Computed values

crystal, symmetry, method, theoretical density [g cm⁻³], energy above the convex hull of competing phases [meV per atom], cohesive energy of the solid [eV/atom], electronic density of states at the Fermi level N(E_F) [per eV per atom]
LaIr2As2, "P4/nmm, tetragonal", r2SCAN meta-GGA, 11.97, 9, 5.68, 0.46